MgCd$_{4}$S$_{3}$Se$_{2}$ (P1, triclinic) was studied in PBEsol, where its lattice constant a equals 4.167 Å, its lattice constant b equals 4.167 Å and its lattice constant c equals 17.18 Å.